Calculated properties

## monoclinic HfO2, complex formed by Sc at the Hf position and Cu at an interstitial site, charge -2
r²SCAN results
average Bader charge of 2 O atoms 1.6 Å from the defect center: -1.29 e
Bader partial charge q on one oxygen atom lying 2.4 Å from the defect center: -1.30 e
Bader partial charge q on one oxygen atom lying 2.5 Å from the defect center: -1.36 e
Bader partial charge q on one oxygen atom lying 2.8 Å from the defect center: -1.36 e
Bader partial charge q on one oxygen atom lying 3.0 Å from the defect center: -1.37 e
Bader partial charge q on one hafnium atom lying 3.1 Å from the defect center: 2.47 e